DFT results

According to r²SCAN+rVV10, LaCu3O5C in R3m has a computed band gap Eg of 1.97 eV.
According to r²SCAN+U, VMgO2 in Pmmn has a computed band gap Eg of 2.31 eV.
According to r2SCAN meta-GGA, Fe4WSiB2 in I4/mcm has a computed band gap Eg of 0.00 eV.
At the r2SCAN meta-GGA level, SnBaGe in P-3m1 shows a computed band gap Eg of 0.00 eV.
According to HSE06 hybrid DFT, beryllium arsenide (Be3As2) in Ia-3 has a computed band gap Eg of 1.26 eV.
At the r²SCAN+rVV10 level, BiAl2P in I-42d shows a computed band gap Eg of 1.15 eV.
At the r²SCAN+rVV10 level, V4SiAs4 in P4/mcc shows a computed band gap Eg of 0.00 eV.
At the rev-vdW-DF2 level, AgPS4 in P-1 shows a computed band gap Eg of 0.41 eV.
According to HSE06 hybrid DFT, VMg5O6 in C2/m has a computed band gap Eg of 3.24 eV.
At the r²SCAN+rVV10 level, lithium indium telluride (LiInTe2) in P-4m2 shows a computed band gap Eg of 1.30 eV. When LiInTe2 (chalcopyrite, I-42d) is measured, the band gap is 1.46 eV.
At the G0W0 with spin-orbit coupling level, HgAg2SiS4 in I-4 shows a computed band gap Eg of 1.96 eV.
At the r²SCAN+rVV10 level, BiSc2F3 in P63/mmc shows a computed band gap Eg of 0.00 eV.